DFT results

Formula, Symmetry, System, Theory, Density of electronic states g(E) within roughly 0.4 eV on either side of the Fermi level [states/eV per atom], Near-EF spin polarization [%], net magnetic moment of the simulation cell (spin only) [μB], Largest on-site spin moment [μB]
Ti2CoAl3, Pmm2, "neutral Al vacancy (site 2 of 6), 48-atom cell", DFT-PBEsol, 0.800, -0.65, 2.832, 0.904